gas-phase dissociative ionization e⁻ + NHEt → NEt + H⁺ + 2 e⁻, parent molecule: ethylaminyl radical by r2SCAN-D4//ωB97X-D3(BJ) (remark: not checked against measurements) => thermodynamic energy threshold E_thr at 0 K 17.17 eV
bare MgO(100), surface Mg atom (bonded to 4 O, and to 2 F of the adsorbate; 0.2 Å above the adsorbate-free surface's top heavy atom) beside reacted CF2 (split into CO (with O from the slab, on Mg) and 2 × F (on Mg)), coverage 0.71 per nm² by PBEsol ΔSCF on r2SCAN+rVV10 geometries (remark: its lab check passed, but had no case like this; other products may be lower) => binding energy offset of the magnesium 2p3/2 photoemission peak from the substrate's own peak 0.49 eV
an isolated pair of neutral Ni and Xe atoms, lowest electronic state found, relative to the separate atoms by scalar-relativistic CCSD(T) (remark: not checked against measurements) => interaction energy ΔE_int at 0.3 Å 9223.3 eV, interaction energy ΔE_int at 0.9 Å 260.3 eV, interaction energy ΔE_int at 1 Å 158.4 eV, interaction energy ΔE_int at 1.1 Å 98.15 eV, interaction energy ΔE_int at 1.2 Å 61.90 eV, interaction energy ΔE_int at 1.3 Å 39.46 eV
free-standing wurtzite (P6_3mc) GaN(112̄0) slab with 16 cation layers, clean surface by r2SCAN+rVV10 (remark: not checked against measurements) => average surface M–N_3c bond length 1.87 Å, average Bader charge of surface N_3c -1.53 e
gaseous SiCpCl2⁺, singlet, cation of: dichloro(cyclopentadienyl)silicon by ωB97X-D3(BJ) => Hirshfeld charge on Si 0.48 e, Cp ligand charge (Hirshfeld) 0.46 e, per-atom Cl Hirshfeld charge 0.03 e
amorphous InGaZnO4 with 6.9 OH per nm², N atom (bonded to H and 2 C, and to Ga of the surface; donating an H bond to O) of intact adsorbed HNMe2, coverage 0.86 per nm² by r2SCAN ΔSCF on r2SCAN+rVV10 geometries (remark: its lab check passed, but had no case like this; one small patch, and a learned potential made the glass; the surface is metastable, as it has a lower form) => BE(N 1s) relative to E_vac of the surface prior to adsorption (single-line experimental calibration) 405.03 eV
dissociation of adsorbed CH₂CO into adsorbed CHCO and H on Pt(111) by RPBE//rev-vdW-DF2 (remark: not checked against measurements) => ΔE of reaction with adsorbates at infinite separation 0.08 eV
the reaction Cu(hfac)(vtms)(g) + 3 Al(CH3)3(g) → CuAl2(s) + Al(hfac)(CH3)2(g) + vtms(g) + 7/3 CH3CCH(g) + 35/6 H2(g), hfac: hexafluoroacetylacetonate, vtms: vinyltrimethylsilane, SiC5H12 by r2SCAN+rVV10//rev-vdW-DF2 (remark: this method missed its lab check, putting depositions too far uphill) => ΔE_el for the reaction 4.78 eV, reaction free energy ΔG(T = 200 °C, p_i = 1 bar for each gas) 0.64 eV, reaction free energy ΔG(T = 300 °C, p_i = 1 bar for each gas) -0.02 eV, reaction free energy ΔG(T = 400 °C, p_i = 1 bar for each gas) -0.69 eV
substrate-free HfO₂ film with a thickness of 6 cation layers, cut parallel to the (001) plane of the polar Pca21 crystal, polar axis c, 1×2 cell, with 2 × (OH⁻ added on the positive face and H⁺ added on the negative face), doped with 1 Ce for Hf per 52 Å² cell, dopants in the middle layers by one-shot HSE06 on r2SCAN+rVV10 orbitals and geometries (remark: not checked against measurements; includes a lasting rearrangement of the host) => solution energy (taking up fluorite CeO2 and giving off monoclinic HfO2) 0.383 eV per Ce
breakdown of TiH(NH) already adsorbed on N/Ti-terminated TiN(100) into TiH* and NH* by harmonic transition-state theory on optB88-vdW//rev-vdW-DF2 (remark: the same calculation in rev-vdW-DF2 missed its lab check on barriers) => log10(k_f/s⁻¹) at 200 °C -13.4, log10(k_f/s⁻¹) at 300 °C -8.8, log10(k_f/s⁻¹) at 400 °C -5.6, lg(k_rev/s⁻¹) at 300 °C, site-normalised, unit coverages 11.1
O⁻ production by DEA to gas-phase MoO(NH₂)₂ with Mo(NH₂)₂ as the neutral fragment by ωB97M-V//ωB97X-D3(BJ) (remark: not checked against measurements; a ground state's spin is unsure) => thermodynamic energy threshold E_thr at 0 K 5.06 eV
clean (111) facet of Cu, reaction [C12H28NSi]* + HfCl4 → Cl* + [C12H28NSi]HfCl3* at a full inhibitor layer of (dimethylamino)dimethyl(octyl)silane (bound by SiMe2(nOct)(NMe2) → SiC12H28N* + ½ H2; 1.3 per nm²), 1.48 nm² supercell by rev-vdW-DF2//r2SCAN+rVV10 (remark: not checked against measurements) => transition-state energy referenced to the reactants at infinite separation 0.78 eV, transition-state energy relative to the adsorbed state 1.16 eV, energy change of reaction from isolated reactants to adsorbed products 0.50 eV
CH₂CHCCH_ad → CH₂CHCC_ad + H_ad on PtSi (011) (Si-terminated, axes b < a < c) by r2SCAN+rVV10//rev-vdW-DF2 (remark: not checked against measurements; the surface itself rearranges) => ΔE of reaction with adsorbates at infinite separation 0.58 eV
clean Si0.25Ge0.75(001)-2×1, band of the Si-Ge stretch of GeH3 bonded to Si (mixed with the motion of the slab's own bonds; one mode per cell) at the reacting site after the step GeH4(g) → GeH3* + H* (at the two atoms of one dimer (bare Si and bare Si)), 2.5 nm² cell by rev-vdW-DF2 (remark: not checked against measurements; the product may have lower forms) => absolute IR intensity A per cell (E-field perpendicular to the surface) 0.1 km/mol
the gas-phase ion-pair formation e⁻ + Sb(CF3)2 → Sb(CF3)⁻ + CF3⁺ + e⁻ by PBE0-D3(BJ)//ωB97X-D3(BJ) (remark: not checked against measurements) => thermodynamic energy threshold E_thr at 0 K 9.38 eV
a free-standing (-111) film of 5 cation layers cut from monoclinic (P21/c) HfO2, with 4 H2O taken up on each face per 44 Å² cell by one-shot HSE06 on r2SCAN+rVV10 orbitals and geometries (remark: not checked against measurements; some molecules are loosely bound and turn easily; sensitive to the arrangement of H; the k-mesh can miss a band edge) => χ (from bulk CBM, face with higher E_vac) 0.46 eV, electron affinity from the bulk CBM at the surface with the lower vacuum level 0.40 eV